| Compound | System | Theory | Remark | Result |
|---|---|---|---|---|
| 7.6×10²⁰ cm⁻³ Sb-doped SiC (polytype 3C, F-43m, C-site dopant fraction 1.56%) | periodic array of neutral dopants, at the undoped r2SCAN lattice | r2SCAN | the same calculation in HSE06 missed its lab check | spin-orbit-induced relative change in m*_opt of the undoped host at equivalent rigid-band electron doping 0.0 % |
| Sb-doped 3C-SiC (F-43m) with 3.7% of the C sites substituted (1.8×10²¹ cm⁻³) | periodic array of neutral dopants, at the undoped r2SCAN lattice | r2SCAN | the same calculation in HSE06 missed its lab check | spin-orbit-induced relative change in m*_opt of the undoped host at equivalent rigid-band electron doping 0.0 % |
| 4H-SiC (P63mc) with Ga on 1.56% of the Si sites (7.6×10²⁰ cm⁻³) | periodic array of neutral dopants, site beside 4 C (hexagonal), at the undoped r2SCAN lattice, site symmetry 3m | r2SCAN | the same calculation in HSE06 missed its lab check; another form is close in energy, and other methods may prefer it | SOC-induced change in optical effective mass (undoped host, rigid bands, same hole concentration) 0.0 % |
| Bi-doped Ge (Fd-3m, 3.4×10²⁰ cm⁻³, 0.781 at.% substitutional Bi) | periodic array of neutral dopants, at the undoped r2SCAN lattice, conduction band edge taken at L | r2SCAN | the same calculation in HSE06 missed its lab check | spin-orbit-induced relative change in m*_opt of the undoped host at equivalent rigid-band electron doping 0.0 % |